Computed values

GGA-PBEsol gives the neutral Al(Sb) defect (next to 3 Al and 1 Ga) in monoclinic ordered Ga₀.₂Al₀.₈P₀.₂Sb₀.₈ in Cm (30-atom supercell, referenced to the pure elements) a formation energy of 2.31 eV.
LDA predicts that a (001)-oriented orthorhombic GaPd₅Pt₆ surface in Immm (thickness t = 11.7 Å) has a work function of 5.55 eV.
r2SCAN+D3(BJ) gives Sn4PtS8Se2 in P3m1 a theoretical widest gap near the Fermi level of 0.495 eV and a theoretical gap between filled and empty levels of 0.495 eV.
GGA-PBEsol gives a film, in (100) orientation, of AlCo₂Ti (film thickness ~9 Å, plane indexed on the ordered lattice, Mg replacing the outermost Al atoms) (remark: doubtful: the cells may be in different spin or electronic states, so their differences needn't come from the stated change) a density of states within about 0.2 eV of the Fermi level of 0.876 states/eV per atom.
PET-OMat-S+D3(BJ) (machine-learned potential) gives BaAgBiTe3 in P21/m a shear modulus (Hill average) of 16.33 GPa, a Young's modulus (Hill average) of 41.90 GPa, a Poisson's ratio (Hill average) of 0.282, a longitudinal speed of sound in a polycrystal of 2.788 km/s, a transverse speed of sound in a polycrystal of 1.535 km/s and an elastic Debye temperature of 158.2 K.
HSEsol predicts that Ta2MoWS8 in Pmm2 has a theoretical band gap of 0.00 eV.
HSE predicts that a (10-10)-oriented rhombohedral AlGa₂Rh₄Y surface in R-3m (thickness t = 6.2 Å) has a work function of 3.87 eV.
TPSS predicts that a neutral S-on-Pd antisite in PdSnS in P213 (24-atom cell, from the pure elements) has a formation energy of 0.99 eV.